First-principles data

Formula; Space group; System; Theory; Calculated minimum direct band gap [eV]
tetragonal Pb4ZnTeSe4; I4/m, No. 87; -; M05; 2.208
GaAl5As6; C222; on the lattice of GaAl5P6; HSE12; 2.132